Calculated properties

We ran r²SCAN+rVV10 on Li2PtBr5 (#63) and found that its formation energy is -0.99 eV/atom.
We ran DFT-r2SCAN on Zr4AlC2 (#63) and found that its formation energy is -0.73 eV/atom.
We ran DFT-r2SCAN on a substitutionally disordered alloy of Nb0.75V2.25B4 (#71) and found that its formation energy is -0.82 eV/atom.
When a substitutionally disordered alloy of MnAl0.25Mg0.75Ge (#129) is calculated with DFT-r2SCAN, the formation energy is -0.25 eV/atom.
We ran DFT-r2SCAN on a substitutionally disordered alloy of Al0.625Mo0.375P (#216) (remark: The cell didn't keep the structure that is given, since its atoms lie 0.36 Å (rms) from their sites, so its values are those of a distorted form) and found that its formation energy is -0.35 eV/atom.
We ran DFT-r2SCAN on a random alloy of Al0.625Ti0.375N (P63mc) and found that its formation energy is -1.48 eV/atom.
When a substitutionally disordered alloy of TiPt0.75Ir2.25 (#221) is calculated with DFT-r2SCAN, the formation energy is -0.83 eV/atom.
We ran r²SCAN+U on a random alloy of Sr2V0.467Ir0.533O4 (I4/mmm) (remark: One of its two starts of the spins gave no result, and may have been far lower, so its energies are only upper limits) and found that its formation energy is -2.63 eV/atom.
When a random alloy of Ag0.25Hf0.75 (P63/mmc) is calculated with DFT-r2SCAN, the formation energy is 0.08 eV/atom.
We ran DFT-r2SCAN on a substitutionally disordered alloy of Y0.5Sc0.5VO4 (#88) and found that its formation energy is -3.18 eV/atom.
We ran DFT-r2SCAN on a random alloy of InN0.979As0.021 (P63mc) and found that its formation energy is -0.09 eV/atom.
We ran r²SCAN+rVV10 on a substitutionally disordered alloy of ZrSe1.125S1.875 (#11) and found that its formation energy is -1.36 eV/atom.
When Cd2GeSiP4 (I-4) is calculated with DFT-r2SCAN, the formation energy is -0.23 eV/atom.
We ran DFT-r2SCAN on Be2PN3 (#36) and found that its formation energy is -1.17 eV/atom.
We ran DFT-r2SCAN on a random alloy of Ca0.75Sr0.25SiO3 (P-1) and found that its formation energy is -3.26 eV/atom.
We ran r²SCAN+rVV10 on a substitutionally disordered alloy of ZnSn0.5Ge0.5As2 (#122) and found that its formation energy is -0.23 eV/atom.
We ran r²SCAN+rVV10 on 1T-niobium(IV) sulfide and found that its formation energy is -1.18 eV/atom. When NbS2 (phase not stated) is measured, the formation enthalpy is -356 kJ/mol (298.15 K).
We ran DFT-r2SCAN on a random alloy of Sr3V0.5P1.5O8 (R-3m) and found that its formation energy is -3.15 eV/atom.
We ran DFT-r2SCAN on a substitutionally disordered alloy of Fe0.25Cr0.75 (#229) (remark: One of its two starts of the spins gave no result, and may have been far lower, so its energies are only upper limits) and found that its formation energy is 0.22 eV/atom.
We ran DFT-r2SCAN on MnTaV2O8 (Cmmm) and found that its formation energy is -2.64 eV/atom.
When a substitutionally disordered alloy of Hf2Ge0.75Ga0.25 (#140) is calculated with DFT-r2SCAN, the formation energy is -0.66 eV/atom.
We ran DFT-r2SCAN on a substitutionally disordered alloy of Cu2Cd0.25Mn0.75GeS4 (#31) and found that its formation energy is -0.57 eV/atom.
We ran DFT-r2SCAN on a substitutionally disordered alloy of SrIn1.75Y0.25O4 (#62) and found that its formation energy is -2.41 eV/atom.
When a substitutionally disordered alloy of Sc0.5Ca0.5Ge (#63) is calculated with DFT-r2SCAN, the formation energy is -0.75 eV/atom.